Computed values

crystal; case; theory; remark; result
hcp Co; W_Co; PBEsol; the same calculation in RPBE missed its lab check; "lowest principal value of the elastic dipole (positive if it expands the crystal) 4.2 eV; middle principal value of the elastic dipole (positive if it expands the crystal) 5.7 eV; highest principal value of the elastic dipole (positive if it expands the crystal) 5.7 eV"
subsurface interstitial N under the Si-terminated hexagonal MoSi2(10-11) surface; 1.4 nitrogen atoms per nm², in the most stable of the sites lying 2.15 to 4.3 Å under the surface; BEEF-vdW on rescaled rev-vdW-DF2 geometries; the same calculation in rev-vdW-DF2 missed its lab check on pure metals; "absorption energy (N taken from gaseous NH3 minus 3/2 H2, negative if exothermic) 3.05 eV; energy relative to N on the surface 2.60 eV"